Computed values

the SrCaPtAl (11-20) surface (space group R3m) (film thickness 6.5 Å) was studied in DFT (PBEsol) (remark: doubtful), where its D(E) averaged from about 0.2 eV below to about 0.2 eV above E<sub>F</sub> equals 0.873 states/eV per atom. W<sub>V</sub> (site 3 of 3) in V<sub>10</sub>Si<sub>6</sub>C (space group P-31m) (sublattice concentration 1/20) was studied in DFT (PBEsol), where its D(E) averaged from about 0.4 eV below to about 0.4 eV above E<sub>F</sub> equals 0.695 states/eV per atom. Within HSE06 hybrid DFT, Co<sub>4</sub>ZrNbGe<sub>4</sub> (space group Cmmm) is found to have a V/N of 13.8 Å^3/atom. Within r2SCAN meta-GGA, Hf<sub>Ti</sub> (site 2 of 3) in Ti<sub>5</sub>Al<sub>2</sub>N<sub>3</sub> (space group R-3m) (sublattice concentration 1/20) is found to have a cell length a of 2.989 angstrom, a lattice parameter c of 48.35 angstrom, a doped-site bond distance d<sub>avg</sub>, averaged over the 3 nearest neighbours of 2.170 angstrom and an atomic volume change ΔΩ/Ω<sub>0</sub> of 1.080 %. MgNi<sub>6</sub>AsP<sub>3</sub> (space group Amm2) was studied in DFT (PBEsol), where its D(E) averaged from about 0.4 eV below to about 0.4 eV above E<sub>F</sub> equals 0.529 states/eV per atom and its ΔH<sub>mix</sub> relative to MgNi<sub>6</sub>As<sub>4</sub> (P-6m2) and MgNi<sub>6</sub>P<sub>4</sub> (P-6m2) equals -3.937 meV/atom. Within PET-OMat-S (machine-learned potential), a neutral Sn vacancy in BaIr2Sn2 (space group I4/mmm) (25-atom cell, from the pure elements) is found to have a ΔE<sub>f</sub> of 2.20 eV. Sb<sub>V</sub> in karelianite (V<sub>2</sub>O<sub>3</sub>) (sublattice concentration 1/16) was studied in GAM, where its D(E) averaged from about 0.4 eV below to about 0.4 eV above E<sub>F</sub> equals 0.662 states/eV per atom, its spin polarization ratio near the Fermi energy equals 99.51 %, its total magnetization of the cell equals 30 μB and its largest single-site spin moment (m<sub>max</sub>) equals 2.037 μB. Within r2SCAN meta-GGA, Mn<sub>V</sub> in CaVB<sub>4</sub> (space group P6/mmm) (sublattice concentration 1/4) (remark: doubtful: the average over energy may be far from the value at the Fermi level itself, and can even change the other way) is found to have a D(E) averaged from about 0.4 eV below to about 0.4 eV above E<sub>F</sub> of 0.347 states/eV per atom. Within HSE06 hybrid DFT, neutral V<sub>Sb</sub> (site 4 of 5) in ordered InAs<sub>0.375</sub>Sb<sub>0.625</sub> (space group R3m) (48-atom simulation cell, with respect to the elemental phases) (remark: doubtful: it includes the strain energy of another functional's geometry) is found to have a ΔE<sub>f</sub> of 2.67 eV. Within DFT-LDA, the IrRh<sub>2</sub>Pt (1 1 0) surface (space group P4/mmm) (film thickness 7.6 Å) is found to have a work function of 5.48 eV. Ca<sub>2</sub>Ni<sub>6</sub>CuAg<sub>3</sub> (space group Imm2) was studied in r2SCAN meta-GGA, where its theoretical density equals 7.332 g/cm³, its mean NN distance equals 2.560 angstrom, its cell length a equals 5.041 angstrom, its length of lattice vector b equals 8.426 angstrom, its lattice parameter c equals 8.738 angstrom and its average distance between Cu and its 6 nearest neighbours equals 2.494 angstrom. La<sub>4</sub>AsTe<sub>3</sub> (space group Cmmm) was studied in r2SCAN+SOC, where its D(E) averaged from about 0.4 eV below to about 0.4 eV above E<sub>F</sub> equals 0.533 states/eV per atom. Within PET-MAD-S 1.6 (machine-learned potential), the Nb<sub>2</sub>S (1 0 0) surface (space group P4/nmm) (film thickness 8.3 Å) is found to have a surface energy σ of 2.05 J/m2. Within MVS, the (0001) surface of Ag6Al (space group R-3) (9.3 Å film) is found to have a work function of 4.45 eV. Within SevenNet-l3i5+D3(BJ) (machine-learned potential), Hg substituting for In (site 2 of 3) in In3Al5P6As2 (space group Pm) (1 in 6) is found to have a ΔE<sub>sub</sub> of 0.90 eV. Within rSCAN, BaYAgTe<sub>3</sub> (space group Cmcm) is found to have a computed width of the largest electronic gap close to E<sub>F</sub> of 1.063 eV and a computed gap between the highest occupied and lowest unoccupied levels of 1.063 eV. Within r2SCAN meta-GGA, neutral V<sub>As</sub> (4-fold site) in Sr<sub>2</sub>Pd<sub>4</sub>GeAs<sub>3</sub> (space group P-4m2) (30-atom simulation cell) is found to have a D(E) averaged from about 0.4 eV below to about 0.4 eV above E<sub>F</sub> of 0.511 states/eV per atom. Neutral V<sub>Br</sub> in Rb<sub>2</sub>CdCl<sub>2</sub>Br<sub>2</sub> (space group I4/mmm) (35-atom simulation cell) was studied in r2SCAN meta-GGA, where its displacement d<sub>max</sub> of the most displaced host atom equals 0.227 angstrom. Neutral V<sub>Ga</sub> in Ca<sub>2</sub>AuGa (space group P4/mmm) (32-atom simulation cell) was studied in SCAN+rVV10, where its D(E) averaged from about 0.4 eV below to about 0.4 eV above E<sub>F</sub> equals 0.561 states/eV per atom. the MgGaAs (1 0 0) surface (space group C2) (film thickness 7.4 Å) was studied in r2SCAN meta-GGA, where its CBM depth below vacuum equals 4.25 eV. V<sub>8</sub>Ga<sub>2</sub>PbSi (space group I4/mmm) was studied in PET-OMAD-S (machine-learned potential), where its bulk modulus B equals 160 GPa. Within DFT (PBEsol), Sb substituting for P (site 4 of 4) in In2GaP3 (space group Pmm2) (1 in 12) is found to have a ΔE<sub>sub</sub> of 0.79 eV. TaRh8 (space group I4/mmm) was studied in r2SCAN meta-GGA, where its ΔE<sub>f</sub> equals -0.26 eV per atom. SrLiBiTe<sub>3</sub> (space group P2<sub>1</sub>/m) was studied in MACE-MPA-0 (machine-learned potential), where its G<sub>VRH</sub> equals 15.14 GPa, its Young's modulus (Voigt–Reuss–Hill average) equals 38.60 GPa, its highest Γ-point phonon frequency of the simulation cell equals 327.1 1/cm, its ν<sub>VRH</sub> equals 0.275, its polycrystalline longitudinal sound velocity equals 2.938 km s⁻¹ and its polycrystalline shear wave velocity equals 1.637 km s⁻¹.